Formula & Space group & Theory & Remark & Total magnetic moment per atom [μB/atom] & experiment \\
\hline
tetragonal MgBeSi$_2$P$_4$ & I$\bar{4}$ & HSE06 hybrid DFT & - & 0.00 & - \\
CaSc2O4 & Pnma & r2SCAN meta-GGA & - & 0.00 & - \\
hexagonal V$_2$RuN & P6$_3$/mmc & r2SCAN meta-GGA & - & 0.00 & - \\
Ca3ZnSi2 & P21/m & r2SCAN meta-GGA & - & 0.00 & - \\
SrNd2Al2O7 & I4/mmm & r2SCAN+rVV10 & 4f moments left out & 0.00 & - \\
hexagonal ZrZn$_2$ & P6$_3$/mmc & r2SCAN meta-GGA & - & 0.38 & ZrZn2 (Fd-3m): saturation moment per atom = 0.0567 μB \\
CuZn2GaTe4 & I-42m & r2SCAN+rVV10 & - & 0.00 & - \\
hexagonal ScInO$_3$ & P6$_3$/mmc & r2SCAN meta-GGA & - & 0.00 & - \\
trigonal NdMg$_5$Sb$_4$ & P$\bar{3}$m1 & r2SCAN+rVV10 & 4f moments left out & 0.00 & - \\
rhombohedral NaSr$_3$RuO$_6$ & R$\bar{3}$c & r2SCAN meta-GGA & - & 0.00 & - \\
Na25Bi3O18 & P-3 & r2SCAN+rVV10 & - & 0.00 & - \\
orthorhombic Sc$_2$HfO$_5$ & Cmc2$_1$ & r2SCAN meta-GGA & - & 0.00 & - \\
orthorhombic Na$_2$Li$_2$B$_2$O$_5$ & Cmcm & r2SCAN meta-GGA & - & 0.00 & - \\
monoclinic Cd$_2$Ge$_3$O$_8$ & C2/m & r2SCAN meta-GGA & - & 0.00 & - \\
triclinic Na$_3$Nb$_4$O$_{12}$ & P1 & r2SCAN meta-GGA & the magnetic order is undecided & 0.05 & - \\
orthorhombic Zr$_3$Sn$_7$O$_{20}$ & Cmmm & r2SCAN meta-GGA & - & 0.00 & - \\
Sb4SeS2 & R-3m & r2SCAN+rVV10 & - & 0.00 & - \\
CdSnTeO6 & P312 & HSEsol & - & 0.00 & - \\
rhombohedral ordered Hf$_{0.2}$Zr$_{0.8}$N & R$\bar{3}$m & DFT (PBEsol) & - & 0.00 & - \\
tetragonal Co$_2$Si$_3$ & P$\bar{4}$c2 & r2SCAN meta-GGA & - & 0.20 & - \\
trigonal La$_2$TeS$_2$ & P$\bar{3}$m1 & HSE06+D3 & - & 0.00 & - \\
orthorhombic SbSeI & Pnma & HSE06+D3 & - & 0.00 & - \\
Ba2PCl & R-3m & r2SCAN meta-GGA & - & 0.00 & - \\
cubic ScZr$_6$N$_8$ & Fm$\bar{3}$m & r2SCAN meta-GGA & - & 0.00 & - \\